Computed values

Compound  Symmetry  Case  Functional  Remark  Result
rhodium aluminide  #221  W diffusion by exchange with a vacancy, substitutional on the Al site, paired with an Al vacancy, chemical potentials limited by the elemental phases or spontaneous vacancy formation, competing compounds neglected  RPBE on r2SCAN geometries  the same calculation in r2SCAN missed its lab check; diffusion in real samples may be far faster  activation energy of diffusion with equilibrium vacancies (Rh-rich) 3.00 eV; activation energy of diffusion with equilibrium vacancies (Al-rich) 4.58 eV
RuTi  Pm-3m  Ag migration by the vacancy mechanism, on Ti's site, paired with a vacancy of Ti, rich limits set by the pure elements or spontaneous vacancies, ignoring other compounds  RPBE on r2SCAN geometries  the same calculation in r2SCAN missed its lab check; may not be converged with the cell's size; an upper bound; diffusion in real samples may be far faster  activation energy of diffusion with equilibrium vacancies (Ru-rich) 4.62 eV; activation energy of diffusion with equilibrium vacancies (Ti-rich) 6.10 eV
ZrC  Fm-3m  Sn migration by the vacancy mechanism, on Zr's site, paired with a vacancy of Zr, rich limits set by the pure elements or spontaneous vacancies, ignoring other compounds  optB86b-vdW on r2SCAN geometries  the same calculation in r2SCAN missed its lab check; a lower path may be missing; diffusion in real samples may be far faster  activation energy of diffusion with equilibrium vacancies (Zr-rich) 10.66 eV; activation energy of diffusion with equilibrium vacancies (C-rich) 9.48 eV
trinickel silicide  #221  Pd diffusion by exchange with a vacancy, substitutional on the Ni site, paired with a Ni vacancy, chemical potentials limited by the elemental phases or spontaneous vacancy formation, competing compounds neglected  r2SCAN  this method missed its lab check; an upper bound; diffusion in real samples may be far faster  activation energy of diffusion with equilibrium vacancies (Ni-rich) 2.57 eV; activation energy of diffusion with equilibrium vacancies (Si-rich) 1.99 eV